1. (010) SmRhBi surface [Pnma, No. 62]: r2SCAN+rVV10 γ$_{surf}$ 1.2 J m-2
2. BeCu4Dy [P-6m2]: r2SCAN E$_{f}$ -0.2 eV per atom
3. RbPN2 [I-42d]: r2SCAN+rVV10 mean atomic volume 13 Å³ per atom
4. Ta$_{4}$WSi$_{3}$ [I4/mcm, No. 140]: r2SCAN mean E$_{vac}$ for a set of vacancies 2.18 eV
5. Th$_{4}$GeAs$_{3}$ [Pm$\bar{3}$m, No. 221]: r2SCAN+rVV10 B$_{0}$ 105 GPa
6. (221) Nd$_{3}$FeO$_{6}$ surface [Cmc2$_{1}$, No. 36]: r2SCAN+U (remark: may be polar) γ$_{surf}$ 1.1 J m-2
7. (10$\bar{1}$0) La$_{3}$NbO$_{4}$Br$_{6}$ surface [P6$_{3}$/m, No. 176]: band alignment in G0W0 (on r2SCAN's bands) IP (G0W0) 9.27 eV, EA (G0W0, most stable surface) 4.80 eV
8. Tl2BeGeTe4 [I-42m]: r2SCAN+rVV10 B$_{0}$ 30 GPa